Calculations on PtPd (No. 187) with RPA@r2SCAN yield an enthalpy of formation of 0.0 eV/atom.